With r2SCAN+rVV10, we obtain for the reaction Mg(C5H5)2(g) + NH2* → NH(MgC5H5)* + C5H6(g) (exchange with a surface group; the two bonds swap partners) at a surface Al atom on otherwise H-covered AlN(0001) (H on three top atoms in four, a neighbouring Al bears H, 1.00 nm² cell) (remark: not checked against measurements; the surface rearranged as it relaxed) an adsorption energy of the reactant before it reacts (negative values mean binding) of -1.22 eV, a ΔE_rxn from the separated reactants to the separated products of 0.03 eV, a ΔE_rxn from the separated reactants to the adsorbed products, prior to desorption of -0.54 eV and a desorption energy of the volatile product of 0.57 eV.
With r2SCAN+rVV10, we obtain for one Xe atom in amorphous Si4O5N2 (at one cell's bottleneck, in a ring of 8 Si, 3 N and 5 O atoms, centred 1.74 Å from the nearest atom of the undisturbed glass, closest contact Xe to O 2.68 Å, at the transition state) (remark: a learned potential made the glass) a highest harmonic frequency of the guest (host atoms fixed) of 170 cm-1 and a 2nd highest harmonic frequency of the guest (host atoms fixed) of 80 cm-1.
Calculations on an O atom (bonded to 3 Ga; 3.16 Å from the defect) at an O vacancy holding two H (charge +2; as one H on metal and a hydroxyl; the missing O was bonded to 3 Ga; nearest metals Ga at 1.8 Å, Ga at 1.9 Å, Ga at 2.2 Å, Ga at 2.8 Å and Ga at 2.9 Å) in amorphous Ga2O3 with r2SCAN (remark: not checked against measurements; a learned potential made the glass; without the cell's charged background, about 0.2 eV higher per unit of positive charge; with the core hole its sign may differ) yield an initial-state oxygen 1s core-electron binding energy minus its mean value in the film without defects of 0.15 eV and an initial-state O 1s core-level shift (CLS) from the same atom's binding energy in the pristine structure of 0.02 eV.
With RPBE, we obtain for an adsorbed Cu monomer on S-modified Co(0001) (¼ ML S) (remark: the added element's arrangement is assumed) a nearest-neighbour distance to S at the saddle point for the most facile hop of 2.23 Å, a Δz from the clean surface's topmost atom, at the saddle point of the hop with the lowest activation energy of 0.37 Å, a q_Bader at the saddle point of the easiest hop of 0.34 e and an abs(m_s) of the adatom from Hirshfeld partitioning, saddle point of the lowest-barrier hop of 0.01 Bohr magnetons.
Calculations on an O atom (bonded to 3 In and 1 Ga at 2.05 to 2.21 Å) in a-InGaZnO4 (low density, 5.53 g/cc) (defect-free, quenched sample 2) with LAK on r2SCAN geometries (remark: such values missed their lab check; a learned potential made the glass) yield a nuclear quadrupole coupling constant C_Q of ¹⁷O of -1.88 MHz.
Calculations on gallium interstitial in hydrogenated SiCN glass, 39 at.% hydrogen (charge 0, mean over cells' lowest sites) with PBEsol on r2SCAN geometries (remark: not checked against measurements; the glass is a bond-switching model; the glass settled further in some cells) yield a dissolution energy relative to bulk Ga of 1.73 eV and an E_sol (ref. free Ga atom) of -1.33 eV.
Calculations on LaNiSn2 (space group Cmcm) (r2SCAN structure, axes a < c < b) with PBEsol yield an average Fermi velocity of 5.47 ×10⁵ m/s.
With r2SCAN, we obtain for Al_i in sinoite (disilicon dinitride oxide) (remark: the spin is unsure; a lower state may be missing; the guest may have taken a host atom's site) a number of unpaired spins in charge state 0 of 1, a number of unpaired spins in charge state -1 of 0.0 and a local magnetic moment on the Al atom in charge state 0, within its PAW sphere of 0.00 Bohr magnetons.
Calculations on a rearranged form of bare β-Si3N4(0001), after replacing 2 N by 3 O at 4.0 places per nm² (1.50 nm² cell) with HSE06//r2SCAN+rVV10 (remark: a rebuilt layer, which a real surface needn't reach) yield a vacuum potential energy step change from the unmodified surface, relative to the deep-slab potential of 0.35 eV.
With harmonic transition-state theory on rev-vdW-DF2, we obtain for the reaction cyclo[CH(O)CHCHCHCHCH]* + O* → cyclo[CCHCH(O)CHCHCH]* + OH* on Ru(0001) (remark: this method missed its lab check on barriers) a log10 of the forward reaction rate per site in s⁻¹ at unit coverages and 200 °C of -4.3, a log10 of the forward reaction rate per site in s⁻¹ at unit coverages and 300 °C of -1.2, a log10 of the forward reaction rate per site in s⁻¹ at unit coverages and 400 °C of 0.9 and a common logarithm of the rate constant of the back reaction in s⁻¹ per site, at 300 °C and unit coverages of 7.0.
With scalar-relativistic ωB97M-V, we obtain for an isolated neutral Ge–Tl atom pair (lowest electronic state found, relative to the separate atoms) (remark: not checked against measurements) an interaction energy ΔE_int at 0.8 Å of 564.0 eV, an interaction energy ΔE_int at 0.9 Å of 349.1 eV and an interaction energy ΔE_int at 1 Å of 218.1 eV.
With r2SCAN on HSE06 geometries, we obtain for Zr_Al in corundum (alumina) (charge -1, spin 1, about C3 symmetry, nucleus: Al with 6 O at 1.84 to 1.97 Å, 4.76 Å from the atom with the most spin, mean of 3 alike) (remark: the sign means little, as η is near 1) a ²⁷Al quadrupolar coupling constant of 2.02 MHz.
Calculations on Mo substituting for one Rh atom 0.7 Å beneath the stepped Rh(211) surface with r2SCAN+rVV10 on rescaled rev-vdW-DF2 geometries (remark: the same calculation in rev-vdW-DF2 missed its lab check on pure metals; the slab may have a lower magnetic state) yield an E_f(Mo_Rh) with respect to solid Mo and Rh of -0.76 eV and a segregation energy relative to the equivalent site 4.5 Å below the surface (negative if this site is favored) of 0.08 eV.
Calculations on the reaction HN(CH3)2* → CH3NHCH2* + H* on Cu(111) with harmonic transition-state theory on RPBE//rev-vdW-DF2 yield a log₁₀ of the forward rate constant k_f (s⁻¹) at 200 °C of 1.8, a log₁₀ of the forward rate constant k_f (s⁻¹) at 300 °C of 3.9, a log₁₀ of the forward rate constant k_f (s⁻¹) at 400 °C of 5.3, a common logarithm of the rate constant of the back reaction in s⁻¹ per site, at 300 °C and unit coverages of 12.0 and a log10 of the reaction probability per gas-surface collision at 300 °C of -13.0.
Calculations on an H atom (of a hydroxyl; nearest O at 0.994 and 1.68 Å; its O has Ga at 1.91 Å (which has 4 O), In at 2.22 Å (6 O), In at 2.27 Å (6 O)) at interstitial H (charge +1; as a hydroxyl; nearest metals Ga at 2.3 Å, In at 2.6 Å, In at 2.8 Å, In at 3.0 Å and In at 3.0 Å) in amorphous In-Ga oxide (In:Ga = 3:1) with r2SCAN (remark: such values missed their lab check, which had only other elements; a learned potential made the glass) yield a ²H quadrupole coupling constant C_Q of 0.211 MHz and an asymmetry parameter of the nuclear quadrupole interaction of 0.07.
With rev-vdW-DF2//r2SCAN+rVV10, we obtain for the etch step *IrO2 + *O → IrO3(g) (the Ir is an adatom, and takes O from the terrace) on O-covered Ir(111) (3.9 O atoms per nm² on the terrace) (1.02 nm² cell) (remark: not checked against measurements) an E_rxn to the adsorbed product state of 0.87 eV.